Within r2SCAN on HSE06 geometries, a Nb–Y defect pair (NbHf–YHf) in monoclinic hafnium(IV) oxide (charge +1, spin 1/2, about C1 symmetry, nucleus: O with 3 Hf at 2.06 to 2.17 Å, 2.62 Å from the atom with the most spin) is found to have an e²qQ/h for ¹⁷O of -1.71 MHz and a spin-up minus spin-down electron count in the atom's Voronoi cell of 0.114 electrons.
Within HSE06 on r2SCAN geometries, an O atom (bonded to 2 Ga and 1 Zn; 3.14 Å from the defect) at an O vacancy (charge 0; the missing O was bonded to 2 Ga and 1 Zn; nearest metals Ga at 1.4 Å, Zn at 1.9 Å, Ga at 2.0 Å, Ga at 3.3 Å and Ga at 3.4 Å) in amorphous Ga-Zn oxide (Ga:Zn = 1:1) (remark: such values missed their lab check; a learned potential made the glass) is found to have a nuclear quadrupole coupling constant C_Q of ¹⁷O of 5.12 MHz.
A Hf atom (bonded to 6 O at 2.06 to 2.30 Å and 1 Hf at 3.82 Å; 2.0 Å from the defect's centre; 2.2 Å into the amorphous HfO2 from the SiO2/HfO2 interface nearest the channel's upper face) at an O vacancy (charge 0; 1.1 Å into the amorphous HfO2 from the SiO2/HfO2 interface nearest the channel's upper face) in a stack of HfO2/SiO2/Si(001) was studied in PBEsol ΔSCF on HSE06 geometries (remark: atoms' shifts narrowly missed their lab check; one small model of the interface; without the defect, a final state kept from drawing electrons into an empty level; a final state kept from drawing electrons into an empty level; the frozen core made Hf's shifts 21% too large in test molecules), where its change in the same atom's Hf 4f binding energy on introducing the defect equals -0.40 eV, its Hf 4f binding-energy shift excluding final-state screening, vs. the same atom with no defect equals 0.01 eV and its contribution of final-state screening to the hafnium 4f XPS shift compared with the same atom without the defect equals -0.41 eV.
HNMe2 adsorbed on bare 4H-SiC(11-20) (coverage 0.93 per nm², intact) was studied in r2SCAN+rVV10, where its energy cost of deforming the surface to its adsorbed geometry equals 0.30 eV, its adsorbate deformation energy equals 0.09 eV, its interaction energy of adsorbate and substrate frozen in their adsorbed geometries equals -2.76 eV and its adsorption energy contribution from nonlocal vdW correlation equals -0.32 eV.
Cd on Ga's site next to interstitial Li in wurtzite GaN (P63mc) (charge +1, spin 1/2, about Cs symmetry, nucleus: Cd with 4 N at 2.10 to 2.21 Å and 1 Li at 2.40 Å, part of the defect, 2.19 Å from the atom with the most spin) was studied in PBEsol on HSE06 geometries (remark: the isotropic part lacks core polarization), where its A_iso(¹¹¹Cd) equals 110 MHz and its b(¹¹¹Cd) [A∥ = a + 2b] equals -24.3 MHz.
Within r2SCAN+rVV10, the etch step (*O)3Si(OH) + HF(g) → (*O)2SiF(OH) + *OH (HF breaking the Si-O back bond, with a neighbouring group of the surface as the proton's relay) on amorphous SiO2 with 1.4 × 10¹⁴ free OH groups/cm² (at the Si that starts bonded to O at 1.62, O at 1.64, O at 1.64 and O at 1.66 Å, whose 1.64 Å bond breaks, 1.45 nm² cell) (remark: one patch of a glass that a learned potential made; one site of one small amorphous model; other bonds change too; the surface is metastable, as it has a lower form) is found to have a ΔE_ZPE, adsorbed reactant to TS of -0.04 eV, a change in zero-point energy from the separated reactants to the transition state of 0.05 eV and a ZPE(product) − ZPE(separated reactants) of 0.11 eV.
the NH3-aided aqueous reaction of water with the SiCN model cluster Si(CH3)3-NHSiH3 that breaks the Si–N bond (3 further explicit waters, etchant at 1 mol/L, associative path) was studied in LC-ωPBE-D3(BJ)/SMD//B3LYP-D4 (remark: this method missed its lab check; ωB97M-V's Si-N barriers are far below those from measured etch rates), where its ΔG‡(25 °C, largest rise from reactants or any earlier minimum) equals 115.8 kJ/mol and its log10(k_Eyring/s⁻¹) per bond at 25 °C with 1 mol/L etchant equals -7.5.
Within DFT (r2SCAN), substitutional N on the O site (NO) in cubic MgO (magnesium monoxide) (Fm-3m) (net spin 1 μB at charge +2 and 2 μB at charge +1) (remark: one charge is never the lowest (negative U); a lower electronic state was found; one vibration describes it poorly; one charge would lose its carrier to a band; from an extrapolated curve; such values missed their lab check) is found to have an electron–phonon coupling strength (Huang–Rhys factor) in charge state +2, from the geometry of charge state +1 of 27.
Within DFT (r2SCAN), substitutional Zr on the W site in amorphous W50Si20N30 (mean over sites) (remark: not checked against measurements; a learned potential made the glass; some hops end in hardly any well; some hops differ from the host atom's; sites were chosen for an easy hop of the host's atom) is found to have a vacancy-mechanism activation energy referenced to W self-diffusion, ΔE_m − E_b with E_b positive for attraction of -1.41 eV.
the abstraction Al(CH3)2Cl(g) + O(g) → Al(CH2)(CH3)Cl(g) + OH(g) was studied in ωB97X-D3(BJ), where its molar reaction entropy Δ_rS at T = 298 K and p = 1 bar equals 21.9 J/(mol K) and its vibrational zero-point term in Δ_rH equals -10.5 kJ/mol.
A C atom (bonded to 3 H and Al; one of 2 alike) of intact adsorbed AlHMe2 on clean (010) face of orthorhombic NiSi (Pnma, shortest axis b) (coverage 0.89 per nm²) was studied in RPBE ΔSCF on r2SCAN+rVV10 geometries (remark: its lab check passed, but had no case like this; the thin slab distorts; the surface is metastable, as it has a lower form; partly dissociated, with a bond stretched by over 18%; at best metastable, as a reacted form is lower), where its C 1s binding energy (referenced to the Fermi level, calibrated to one measured line) equals 283.28 eV.
Within DFT-PBEsol, the band of the C-C stretch of CH2 bonded to C and Ru (mixed with the C-C stretch of CH3 bonded to C; one mode per cell) at the reacting site after the step Ru(dmbd)(CO)3 → Ru(dmbd)(CO)2* + CO* (dmbd = 2,3-dimethylbutadiene) on W(110) with no preadsorbed species (1.1 nm² cell) (remark: not checked against measurements; the product may have lower forms) is found to have an infrared intensity I_⊥ (per cell, field perpendicular to the surface plane) of 0.0 km/mol.
The reaction La-O + NH3 → La-NH2 + H-O of one molecule with one La-O bond in vitreous La2Hf2O7 (at one 2.43 Å bond picked for a low transition state, with the attacked La bonded to 5 O, and the leaving O to 1 Hf and 2 La at angles of 118° and 129° to the bond) was studied in r2SCAN+rVV10 (remark: barely checked against measurements; a learned potential made the glass; other bonds change too; probably about 0.2 eV too low, to judge by coupled cluster on molecules; the search is unsure in glasses with a metal; the attacked bond doesn't fully break), where its transition-state energy relative to the gas-phase molecule and pristine glass equals 0.16 eV and its energy barrier relative to the most stable pre-reaction complex at the bond equals 0.26 eV.
Within LC-ωPBE-D3(BJ)/SMD//B3LYP-D4 with no outer waters, the aqueous conversion of [Ce(C2H3O2)2(H2O)6]²⁺ (bicapped square antiprismatic, singlet, ligand bound by 4 carboxyl O) to [Ce(C2H3O2)2(H2O)5]²⁺ (capped square antiprismatic, singlet, ligand bound by 4 carboxyl O) (balanced by liquid water; ligand, in any protonation state: acetate) (remark: not checked against measurements) is found to have a standard Gibbs energy difference (products − reactants) at 25 °C of -13.9 kJ/mol.
the aqueous cleavage of the Si-Br bond of Si(SiH3)3-Br (a cluster model of silicon after a halogen's etch) by water (helped by H3PO4) (3 further explicit waters, etchant at 1 mol/L, associative path) was studied in r2SCAN-D4/SMD//B3LYP-D4 (remark: this method missed its lab check; the change with temperature is unreliable; another of the molecules may react from a side branch more easily; rough, as its top isn't a saddle), where its log10(k_Eyring/s⁻¹) per bond at 80 °C with 1 mol/L etchant equals 5.8 and its log10(k_Eyring/s⁻¹) per bond at 160 °C with 1 mol/L etchant equals 5.3.
Within RPBE, in-plane W diffusion along the coincidence interface between Ir(111) and Si-terminated 3C-SiC(111) (matched at 4:3 surface cells, rotated by 30°, SiC strained by 1.9% and 1.9%) (remark: the same calculation in r2SCAN missed its lab check; an idealized interface) is found to have a relative energy of substitutional W, referenced to the most stable W state there of 0.00 eV and a relative stability of the W_Ir–V_Ir pair (energy above the most stable W state there) of 1.21 eV.
an isolated Mn adatom on Ag(110) was studied in transition-state theory on PBEsol with r2SCAN+rVV10's prefactor (remark: the same calculation in r2SCAN+rVV10 missed its lab check on barriers; the prefactor is assumed, and may be tenfold off), where its exchange rate per path with a surface atom at 25 °C equals 9.3e+08 s⁻¹, its exchange rate per path with a surface atom at 100 °C equals 4.3e+09 s⁻¹, its exchange rate per path with a surface atom at 250 °C equals 2.4e+10 s⁻¹ and its exchange rate per path with a surface atom at 400 °C equals 6.4e+10 s⁻¹.
Within optB88-vdW//rev-vdW-DF2, H atom transfer from adsorbed CH3N(CH2)CH2CH2N to the Al-terminated Ni2Al3(10-11) surface, leaving CH2N(CH2)CH2CH2N* (remark: not checked against measurements) is found to have a ΔE_r (each adsorbed species calculated separately) of -0.23 eV.
Within HSE06-D3(BJ)//r2SCAN+rVV10, the reaction SnH3* + H* → SnH2* + H2(g) (elimination from an adsorbed fragment; the group's H leaves with the other site's H) at two bonded surface atoms (Si-SnH3 and Si-H) on Si(110) with all other surface sites terminated by H (1.25 nm² cell) (remark: its k-points omit Γ, so the gap may be too wide; the path's product lies well above the lowest) is found to have a calculated band gap of the thin slab after the reaction step (surface states included, any gas-phase product removed) of 1.26 eV, a post-reaction HOMO level of the slab relative to E_vac (any gaseous by-product removed) of -4.87 eV and an E_LUMO of the reacted slab vs. vacuum (any gas-phase product removed) of -3.61 eV.
A surface P atom (bonded to 3 In, and to O of the adsorbate; 0.2 Å below the adsorbate-free surface's top heavy atom; one of 2 alike) beside intact adsorbed RuO4 on bare InP(110) (coverage 0.68 per nm²) was studied in PBEsol ΔSCF on r2SCAN+rVV10 geometries (remark: its lab check passed, but had no case like this; partly dissociated, with a bond stretched by over 18%; at best metastable, as a reacted form is lower), where its BE(P 2p3/2) relative to E_vac of the surface prior to adsorption (single-line experimental calibration) equals 134.78 eV and its P 2p3/2 core-level shift with respect to the substrate line equals 1.27 eV.
A F–H defect pair (F_O–H_i) in ordered Hf0.5Zr0.5O2 (Pc) (on the O site with 1 Hf + 2 Zr neighbours at a mean 2.11 Å, net spin 1 μB at charge +1 and 0 μB at charge 0, in a metastable form at charge 0) was studied in DFT (r2SCAN) (remark: one charge is never the lowest (negative U); the host also self-traps holes; from an extrapolated curve; such barriers missed their lab check, and real ones can be far lower), where its non-radiative hole-capture barrier by Marcus theory, starting from charge state 0 equals 2.22 eV.
Within LC-ωPBE-D3(BJ)/SMD//B3LYP-D4, the aqueous cleavage of the Si-F bond of Si(SiH3)3-F (a cluster model of silicon after a halogen's etch) by water (4 further explicit waters, in pure water, associative path) (remark: this method missed its lab check; the change with temperature is unreliable) is found to have a per-bond log10 TST rate (rate in s⁻¹) in water alone at T = 80 °C of 0.5 and a per-bond log10 TST rate (rate in s⁻¹) in water alone at T = 160 °C of 1.0.
Within RPBE, Mg ad-cluster of 4 atoms on Pt(111) (unreacted with the surface) (remark: the same calculation in r2SCAN+rVV10 missed its lab check) is found to have an energy of the non-flat (heaped or upright) geometry referenced to the flat-lying geometry of 1.87 eV.
the polar dissociation of an isolated NbCl5(PH3) molecule to NbCl5⁻ and PH3⁺ by electron impact was studied in CCSD(T)//ωB97X-D3(BJ) (remark: not checked against measurements), where its reaction threshold energy from thermochemistry at 0 K equals 7.17 eV.